Computed values

Within r2SCAN+U, RhFeSr<sub>3</sub>O<sub>6</sub> (R-3c) is found to have a formation enthalpy of -2.41 eV/atom.